Simulation summary

[DFT-r2SCAN] tetragonal Th2Al(111) surface (No. 140): surface formation energy = 1.33 J/m2
[DFT-r2SCAN] IrCuB (Fdd2), (010) surface: surface formation energy = 2.02 J/m2
[r2SCAN+rVV10] monoclinic Co2AuTe4(102) surface (No. 12), NM calculation: surface formation energy = 0.51 J/m2
[DFT-r2SCAN] monoclinic Lu12Sb3AsO28(40-1) surface (No. 12): surface formation energy = 1.25 J/m2
[DFT-r2SCAN] CoRh2O4 (Fd-3m), (211) surface (remark: may be polar): surface formation energy = 1.74 J/m2
[r2SCAN+rVV10] tetragonal ordered BeTe0.5Se0.5(110) surface (No. 122): surface formation energy = 0.62 J/m2
[r2SCAN+rVV10] orthorhombic MgInBr3(101) surface (No. 62): surface formation energy = 0.24 J/m2
[DFT-r2SCAN] HoInO3 (P63cm), (21-30) surface: surface formation energy = 1.14 J/m2
[DFT-r2SCAN] hexagonal Pt2InSn2(10-11) surface (No. 194): surface formation energy = 0.99 J/m2
[r2SCAN+rVV10] CaIrO3-type MgGeO3(001) surface: surface formation energy = 1.39 J/m2
[DFT-PBEsol] hexagonal Er3CuAl3Ge2(21-31) surface (No. 189): surface formation energy = 1.42 J/m2
[DFT-r2SCAN] Cu2CdO4 (I41/a), (213) surface (remark: may be polar): surface formation energy = 1.50 J/m2